Ru(acac)2(CO)2 adsorbed on Ru(0001) precovered with 5.7 NH per nm², 1.59 nm² cell, acac: acetylacetonate by rev-vdW-DF2 => shortest Ru_ads–Ru_surf distance 2.94 Å, shortest C–Ru bond length between adsorbate and surface 1.93 Å, shortest O–Ru bond length between adsorbate and surface 2.11 Å, longest C–C bond in the adsorbed species 1.51 Å, d_max(Ru-O) within the adsorbate 2.13 Å, d_max(C-O) within the adsorbate 1.36 Å